Computed values

subsurface H interstitial in Al<sub>3</sub>Sc(111) (Al/Sc termination), H: 1.1 at./nm², strongest-binding site ≤ 2.15 Å deep | r2SCAN+rVV10 on rescaled rev-vdW-DF2 geometries (remark: the same calculation in rev-vdW-DF2 missed its lab check on pure metals) | incorporation energy of H with μ_H = ½ E(H<sub>2</sub>) (gas-phase molecule, negative if exothermic) 0.19 eV | E<sub>rel</sub> with respect to H_ads 0.72 eV
interstitial F atom beneath the Cu(111) surface, 2.0 × 10¹⁴ F atoms/cm², most stable position in the 2.15–4.3 Å depth range | BEEF-vdW on rescaled rev-vdW-DF2 geometries (remark: the same calculation in rev-vdW-DF2 missed its lab check on pure metals) | E<sub>abs</sub> of F (gas ref. HF − 0.5 H<sub>2</sub>, exothermic negative) 2.56 eV | E<sub>rel</sub> with respect to F_ads 2.85 eV
interstitial C in the subsurface of Si-terminated TaSi<sub>2</sub>(10-12), 1.0 × 10¹⁴ C atoms/cm², most stable position in the 2.15–4.3 Å depth range | RPBE on rescaled rev-vdW-DF2 geometries (remark: the same calculation in rev-vdW-DF2 missed its lab check on pure metals) | reaction energy for CH<sub>4</sub>(g) → C(absorbed) + 2 H<sub>2</sub>(g) (negative if exothermic) 4.50 eV | E<sub>rel</sub> with respect to C_ads 2.27 eV
interstitial hydrogen beneath the stepped Mo(321) surface, 1.8 × 10¹⁴ H atoms/cm², most stable position in the 2.15–4.3 Å depth range | BEEF-vdW on rescaled rev-vdW-DF2 geometries (remark: the same calculation in rev-vdW-DF2 missed its lab check on pure metals) | incorporation energy of H with μ_H = ½ E(H<sub>2</sub>) (gas-phase molecule, negative if exothermic) 0.71 eV | E<sub>rel</sub> with respect to H_ads 1.36 eV